DFT results

Crystal  Space group  System  Theory  Calculated smallest valence-to-conduction band gap at the same k-point [eV]
CuNiSbS3  P212121  +1% biaxial strain in the (001) plane  hybrid DFT (HSE06)  1.452